Simulation summary

## Sn₄SbAs₂ in I4̄2m
r2SCAN results
theoretical E_gap: 0.00 eV

## Ca₂RhN₂ in I4/mmm
SevenNet-0 (machine-learned potential) results
bulk modulus K: 59 GPa

## Cu₂SiSe₄ in I4̄2m, Br incorporated on the Se sublattice, substituted fraction x = 1/20
PBEsol results
electronic DOS in a window of about ±0.4 eV centered on the Fermi energy: 0.626 states/eV per atom

## PdAu₂Al₆ in Immm
PET-MAD-S 1.6 (machine-learned potential) results
V/N: 17.9 Å^3/atom